Simulation summary

Ti3Co4Ag in P3m1, trigonal by EAM (force field) -> volume per atom 14.4 A^3/atom